First-principles data

The initial uptake of tetrakis(dimethylamido)hafnium after the inhibitor (dimethylamino)trimethylsilane (100 Pa; a full layer wherever it stays) on TiN(111) bearing a full monolayer of O on the next N sites, one third of them capped with H, vs. amorphous HfO2 at 6.7 OH/nm² (precursor at 10 Pa) was studied in transition-state theory on optB88-vdW//r2SCAN+rVV10 (no better than guessing on published processes) (remark: r2SCAN+rVV10 missed its lab check on sticking probabilities; first steps on ideal surfaces, not a film's selectivity; one patch of a glass that a learned potential made; the limits are for a further step that takes 1 s or no time; this approach missed its lab check on selectivity; uptake on HfO2 is rough; uptake on oxidised TiN is rough), where its lower bound on log₁₀(r_TiN,ox/r_HfO2) for oxidized TiN at 150 °C equals 1.2, its lower bound on log₁₀(r_TiN,ox/r_HfO2) for oxidized TiN at 250 °C equals 3.1, its upper end of the estimated range of log10 of the oxidized TiN to HfO2 uptake rate ratio at 150 °C equals 14.2 and its upper end of the estimated range of log10 of the oxidized TiN to HfO2 uptake rate ratio at 250 °C equals 13.4.